DFT results

rearranged form of bare monoclinic HfO2(001), then modified (O replaced by 2 F: 11.4 per nm²), recoil ejection of HfF from the surface, kick along the outward normal to the group HfF as a whole with ligands that it shared with its neighbours, which has 2 Hf-O, 4 Hf-F and 1 F-Hf bonds to the surface and whose Hf lies 1.22 Å below the highest atom, 1.06 nm² cell at 0 K, one trajectory after a recoil of 20.23 eV, the departing fragment being the kicked atoms with any ligands that hung on them, less any that have broken away by r2SCAN molecular dynamics (remark: may be off, as the trajectory didn't conserve energy well) -> elevation gain of the departing fragment at 13.36 fs 0.58 Å, elevation gain of the departing fragment at 24.59 fs 1.02 Å, elevation gain of the departing fragment at 39.11 fs 1.53 Å, elevation gain of the departing fragment at 55.69 fs 2.02 Å, elevation gain of the departing fragment at 76.81 fs 2.53 Å, elevation gain of the departing fragment at 101.27 fs 3.01 Å